First-principles data

Within r2SCAN molecular dynamics, one impact of a neutral 50 eV Ar atom on Si(100)-(2×1) with Br-saturated dimers (1 Br on each dimer Si) (normal incidence aimed 0.93 Å from Br and 0.70 Å from Si, the first 2.1 Å above the top and the second at the top, slab at 0 K) (remark: not checked against measurements; one trajectory, not a mean) is found to have a N_broken, slab bonds still broken between remaining atoms after relaxing of 1 and a count of newly formed bonds among the remaining slab atoms after relaxation of 1.